Computed values

We ran r2SCAN+rVV10 on a (10-14) slab of rhombohedral Ag1 Bi3 (space group R-3m) and found that its specific surface energy is 0.48 J/m^2.

When hexagonal Mn1 Se2 Ti1 (space group P-6m2) is calculated with r²SCAN, the formation energy is -0.97 eV per atom.